According to r²SCAN, N-for-Si substitution at the C49-TiSi2(010)//Si(001) interface (1.69×10¹⁴ per cm²) (remark: another sort of site lies lower; the contact is strongly strained; an idealized interface; this method failed its lab check) has a substitutional impurity energy in the bulk of the silicon, referenced to the principal interfacial site of 2.61 eV, an energy change on moving from the main interface site to an interstitial site in the bulk of silicon of 2.46 eV, an energy change on moving the solute from the main interface site to a substitutional site in the 6th Si atomic layer of 2.56 eV, an energy difference ΔE (substitutional site in the 3rd Si atomic plane minus main interfacial site) of 2.01 eV, an energy on the substitutional site in the first atomic layer of Si relative to the main interface site of 0.29 eV and an interfacial interstitial energy relative to the main interface site of -0.24 eV.

According to HSE06, O_i at the Si0.5Ge0.5/Ge(001) heterointerface (1.55×10¹⁴ per cm²) (remark: the alloy is an ordered stand-in) has an energy change on moving from the main interface site to an interstitial site in the bulk of germanium of 1.80 eV, an interfacial interstitial energy relative to the main interface site of 0.00 eV and an energy change on moving from the main interface site to an interstitial site in the interior of Si0.5Ge0.5 of -0.01 eV.

According to HSE06, CoSi2(001) contact to Si(001) with Co at half-monolayer coverage and antimony substituted for silicon at the interface (1.69×10¹⁴ per cm²) (remark: the contact is strongly strained; an idealized interface; the same calculation in r2SCAN failed its lab check) has a substitutional impurity energy in the bulk of the silicon, referenced to the principal interfacial site of 1.03 eV, an energy difference ΔE (substitutional site in the 3rd Si atomic plane minus main interfacial site) of 0.41 eV, an energy on the substitutional site in the first atomic layer of Si relative to the main interface site of 0.20 eV, a ΔE (substituting for Si in CoSi2 atomic layer 2, relative to the main interface site) of 0.00 eV and an energy at the Si site in bulk CoSi2 relative to the main interface site of 1.18 eV.

At the r²SCAN level, Al in place of Ge or Si at the interface of Ge on Si(001) (1.69×10¹⁴ per cm²) shows a solute energy relative to the main interface site (Ge site, second atomic layer on the Ge side) of 0.00 eV and a substitutional impurity energy in the bulk of the germanium, referenced to the principal interfacial site of -0.10 eV.

At the HSE06 level, Se-for-Si substitution at the C49-TiSi2(021)//Si(110) interface (1.19×10¹⁴ per cm²) (remark: another sort of site lies lower; the contact is strongly strained; an idealized interface; the same calculation in r2SCAN failed its lab check) shows a substitutional impurity energy in the bulk of the silicon, referenced to the principal interfacial site of 2.33 eV, an energy difference ΔE (substitutional site in the 3rd Si atomic plane minus main interfacial site) of 1.38 eV, an energy on the substitutional site in the first atomic layer of Si relative to the main interface site of 0.00 eV, an interfacial interstitial energy relative to the main interface site of -0.58 eV and a ΔE(X_Si, bulk C49-TiSi2), referenced to the main interface site of 1.52 eV.

At the HSE06 level, substitutional Co on the Ti site at the C54-TiSi2(311)/Si(111) interface (1.3×10¹⁴ per cm²) (remark: another sort of site lies lower; the contact is strongly strained; an idealized interface; the same calculation in r2SCAN failed its lab check) shows an energy on the substitutional site in the first atomic layer of Si relative to the main interface site of -0.39 eV and a site preference energy relative to the main interface site, Ti-substitutional, first atomic layer of C54-TiSi2 of 0.00 eV.

At the HSE06 level, Al in place of Si at the interface of TiSi(111) on Si(001) (1.12×10¹⁴ per cm²) (remark: an idealized interface; the same calculation in r2SCAN failed its lab check) shows a substitutional impurity energy in the bulk of the silicon, referenced to the principal interfacial site of 1.37 eV, an energy difference ΔE (substitutional site in the 3rd Si atomic plane minus main interfacial site) of 0.64 eV, an energy on the substitutional site in the first atomic layer of Si relative to the main interface site of 0.00 eV and an energy at the Si site in bulk TiSi relative to the main interface site of 1.09 eV.

At the HSE06 level, TiN(001)/InP(001) interface with Mg substituted for In (1.43×10¹⁴ per cm²) (remark: a nearly equal site gives another shift; a lone dopant may differ; an idealized interface; the same calculation in r2SCAN failed its lab check on Si and Ge) shows an energy at the In site in bulk InP relative to the main interface site of 0.81 eV, an energy on the In site in the fourth atomic layer of InP relative to the main interface site of 0.14 eV and a ΔE (substituting for In in InP atomic layer 2, relative to the main interface site) of 0.00 eV.

At the r²SCAN level, B in place of Si at the interface of TiSi(111) on Si(001) (1.12×10¹⁴ per cm²) (remark: an idealized interface; this method failed its lab check) shows an energy at the Si site in bulk TiSi relative to the main interface site of 0.63 eV.

According to r²SCAN, P_Si at the B-type NiSi2/Si(111) interface (1.95×10¹⁴ per cm²) (remark: a lone dopant may differ; an idealized interface; this method failed its lab check) has a substitutional impurity energy in the bulk of the silicon, referenced to the principal interfacial site of 0.50 eV, an energy change on moving the solute from the main interface site to a substitutional site in the 6th Si atomic layer of 0.40 eV, an energy difference ΔE (substitutional site in the 3rd Si atomic plane minus main interfacial site) of 0.25 eV, a solute energy relative to the main interface site (Si site, second atomic layer on the Si side) of 0.09 eV, an energy on the substitutional site in the first atomic layer of Si relative to the main interface site of 0.00 eV and an energy with respect to the main interfacial site when replacing silicon in the first atomic layer of NiSi2 of 0.15 eV.

At the HSE06 level, substitutional Sb on the Si site at the Ti5Si3(10-11)/Si(001) interface (1.69×10¹⁴ per cm²) (remark: the contact is strongly strained; an idealized interface; the same calculation in r2SCAN failed its lab check) shows a substitutional impurity energy in the bulk of the silicon, referenced to the principal interfacial site of 0.71 eV, an energy difference ΔE (substitutional site in the 3rd Si atomic plane minus main interfacial site) of 0.02 eV, an energy on the substitutional site in the first atomic layer of Si relative to the main interface site of 0.00 eV and an energy at the Si site in bulk Ti5Si3 relative to the main interface site of 0.48 eV.

According to HSE06, the Si0.5Ge0.5/Si(001) heterostructure with an interfacial Ge or Si atom replaced by Se (1.69×10¹⁴ per cm²) (remark: the alloy is an ordered stand-in) has a substitutional impurity energy in the bulk of the silicon, referenced to the principal interfacial site of 0.02 eV, an energy on the substitutional site in the first atomic layer of Si relative to the main interface site of 0.02 eV, a ΔE (substituting for Ge in Si0.5Ge0.5 atomic layer 2, relative to the main interface site) of 0.00 eV and an energy at the Ge site in bulk Si0.5Ge0.5 relative to the main interface site of 0.05 eV.

At the r²SCAN level, Al_Si at the B-type NiSi2/Si(111) interface (1.95×10¹⁴ per cm²) (remark: an idealized interface; this method failed its lab check) shows an energy at the Si site in bulk NiSi2 relative to the main interface site of -0.47 eV.

At the r²SCAN level, carbon occupying the silicon site at the interface of GaP grown on (001)-oriented silicon (1.69×10¹⁴ per cm²) shows a substitutional impurity energy in the bulk of the silicon, referenced to the principal interfacial site of 0.36 eV, an E(Si site, 7th Si atomic layer) − E(main interface site) of 0.36 eV, an energy difference ΔE (substitutional site in the 3rd Si atomic plane minus main interfacial site) of 0.43 eV, a solute energy relative to the main interface site (Si site, second atomic layer on the Si side) of 0.00 eV and an energy on the substitutional site in the first atomic layer of Si relative to the main interface site of 1.27 eV.

At the HSE06 level, Y substituting for Co at the sevenfold-coordinated CoSi2(001)/Si(001) interface (1.69×10¹⁴ per cm²) (remark: another sort of site lies lower; the contact is strongly strained; a lone dopant may differ; an idealized interface; the same calculation in r2SCAN failed its lab check) shows a substitutional site energy on the Co site at the interface, relative to the main interface site of 0.00 eV, an interfacial interstitial energy relative to the main interface site of -0.15 eV and an energy at the Co site in bulk CoSi2 relative to the main interface site of 4.42 eV.

At the r²SCAN level, S in place of Si at the interface of NiSi2(110) on Si(110) (1.59×10¹⁴ per cm²) (remark: an idealized interface; this method failed its lab check) shows an energy with respect to the main interfacial site when replacing silicon in the first atomic layer of NiSi2 of 0.22 eV and an energy at the Si site in bulk NiSi2 relative to the main interface site of 1.13 eV.